Computed values

[HSE] Pd6MnNiS8 (P2/m): net magnetization = 0.30 μ_B/atom
[r²SCAN] La5Sb3Br (P63/mcm), neutral Br vacancy, 36-atom cell: electronic DOS in a window of about ±0.4 eV centered on the Fermi energy = 0.797 states/eV per atom
[HSE] Rh2NiGa3 (P4/mmm) (remark: doubtful: it includes the strain energy of another functional's geometry): E_f = -0.74 eV per atom
[mBEEF] YCu3Al2 (P6/mmm): electronic DOS in a window of about ±0.4 eV centered on the Fermi energy = 0.417 states/eV per atom
[r²SCAN] CrB-type ScSi (Cmcm), bismuth at the scandium position, dopant: Bi, 7.14%: a-axis lattice constant = 4.030 angstrom, lattice parameter b = 9.978 angstrom, lattice parameter c = 3.681 angstrom, doped-site bond distance d_avg, averaged over the 7 nearest neighbours = 3.022 angstrom, ΔV/V (per-atom volumes) = 2.340 %
[AM05] As2S5 (Fdd2), selenium at the sulfur position (next to 2 As), sublattice concentration 1/30 (remark: doubtful: it includes the strain energy of another functional's geometry): substitution energy = 0.00 eV
[HSE] MgSc5Ni4 (P4/mmm), (110) surface, 8.9 Å film: calculated band gap E_g = 0.00 eV
[r²SCAN] RhPd8 (I4/mmm), (100) surface, 8.2 Å film: surface formation energy = 1.85 J/m2
[GGA-PBEsol] Pb4S3Se (Pmmn), (100) surface, film 4.2 angstroms in thickness: E_vac − E_VBM = 4.79 eV
[GGA-PBEsol] Ba8Pt5 (Amm2), neutral barium vacancy (9-fold site), 26-atom cell, Pt-rich growth conditions: formation energy E_f = 0.68 eV
[vdW-DF-cx] CaTlI3 (P21/m), sheet, 2 layers: conduction band minimum below the vacuum level = 2.56 eV
[HSE] LuVO4, (001) film, about 8 Å thick (on the ordered crystal's own axes): calculated smallest direct gap = 3.997 eV
[GGA-PBEsol] Ta2Ru5As (Pbam), (100) surface, 13.5 Å film: electron work function = 4.30 eV
[GGA-PBEsol] BaAg2VS4 (I222): bulk modulus B_0 = 46 GPa
[MACE-MPA-0 (machine-learned potential)] NiSn (P6/mmm), (10-10) surface, film 10.6 angstroms in thickness: surface formation energy = 1.03 J/m2
[GGA-PBEsol] W4MoSi10 (C2/m), (100) surface, 8.3 Å film: surface formation energy = 2.71 J/m2
[HSEsol] RhZn15 (P312), neutral C interstitial, 48-atom cell: electronic DOS in a window of about ±0.4 eV centered on the Fermi energy = 0.205 states/eV per atom
[DFT-LDA] PbMn2Cl6 (P-31m), (10-11) surface, film 12.4 angstroms in thickness (remark: doubtful: it includes the strain energy of another functional's geometry): surface formation energy = 0.28 J/m2
[vdW-DF2] Rb2MoBr5I (I4mm): electronic DOS in a window of about ±0.4 eV centered on the Fermi energy = 0.417 states/eV per atom, spin polarization near the Fermi level = 98.31 %, largest atomic spin magnetic moment = 1.667 μB
[MACE-MPA-0 (machine-learned potential)] Nb2PdAl3 (P6_3/mmc): bulk modulus B_0 = 160 GPa
[PET-MAD-S 1.6 (machine-learned potential)] Zn2PAt (I-42d): E_f = -0.47 eV per atom
[HSE] TlCdCrCl6 (P312), (11-20) surface, film 6.5 angstroms in thickness: mean nearest-neighbour (NN) spacing = 2.394 angstrom, vertical distance between the film's topmost and bottommost nuclei = 6.189 angstrom, minimum interatomic distance = 2.230 angstrom
[r²SCAN] YNiIn2 (Cmcm): electronic DOS in a window of about ±0.4 eV centered on the Fermi energy = 0.428 states/eV per atom
[HSE] Ti5Co6Cu (Immm), (001) surface, 6.0 Å film: calculated band gap E_g = 0.00 eV